- Nb8Sn [I4/mmm], (110) surface, 13.9 Å film: WC (remark: doubtful: it includes the strain energy of another functional's geometry) surface energy σ 2.69 J/m²
- Cs2TeCl4I2 [I4/mmm], (101) surface, 6.3 Å film: PET-OMat-S (machine-learned potential) surface energy σ 0.02 J/m²
- TiMnRh2 [P4/mmm, tetragonal], (110) facet, 6.5 Å thick layer: PBEsol surface energy σ 2.12 J/m²
- CdHg4S2Se3 [I-4m2], (100) surface, 8.5 Å film: PBEsol surface energy σ 0.23 J/m²
- MoSi2-type Au2Al [I4/mmm, tetragonal], (100) facet, 8.3 Å thick layer: EAM (force field) surface energy σ 1.09 J/m²
- MgNiO3 [R-3], (0001) surface, 4.5 Å film: PET-OMAD-S (machine-learned potential) surface energy σ 1.10 J/m²
- MoNiAs [P-62m, hexagonal], (10-10) facet, 5.2 Å thick layer: r2SCAN surface energy σ 1.83 J/m²
- LiFeO3 [Pnna, orthorhombic], (100) facet, 7.1 Å thick layer: r2SCAN+rVV10 (remark: not the ground state; doubtful: it includes the strain energy of another functional's geometry) surface energy σ 1.37 J/m²